gamma-ZrNiH₃ by r2SCAN + spin-orbit coupling (remark: The undoped crystal's own electrons and holes change the coefficient by 10 μV/K or more up to 10²¹ per cm³ at 300 K, up to 10²¹ at 600 K and up to 10²¹ at 900 K, and the second set's often at heavier doping and lower temperature too. Those values hang on the overlap, and on giving electrons and holes the same relaxation time. r2SCAN can close a real gap) => undoped Seebeck coefficient (300 K) 1 μV/K, undoped Seebeck coefficient (600 K) 2 μV/K, undoped Seebeck coefficient (900 K) 4 μV/K
CsCl-type HfRu by r2SCAN + spin-orbit coupling (remark: The undoped crystal's own electrons and holes change the coefficient by 10 μV/K or more up to 10²¹ per cm³ at 300 K, up to 10²¹ at 600 K and up to 10²¹ at 900 K, and the second set's often at heavier doping and lower temperature too. Those values hang on the overlap, and on giving electrons and holes the same relaxation time) => undoped Seebeck coefficient (300 K) 5 μV/K, undoped Seebeck coefficient (600 K) 9 μV/K, undoped Seebeck coefficient (900 K) 10 μV/K